Simulation summary

crystal & space group & method & result \\
\hline
Fe$_2$Pt$_2$Ni$_7$ & C2/m, No. 12 & PBEsol & density 11.99 g/cm³; mean distance to the nearest neighbour 2.450 Å; lattice constant a 7.976 Å; lattice constant b 3.598 Å; lattice constant c 9.135 Å; β of the conventional cell 105.3 ° \\
YPtPdIn & P6$_3$mc, No. 186 & PBEsol & density 10.65 g/cm³; mean distance to the nearest neighbour 2.791 Å; lattice constant a 4.534 Å; lattice constant c 8.849 Å; mean distance from the Y site to its 8 nearest neighbours 2.986 Å \\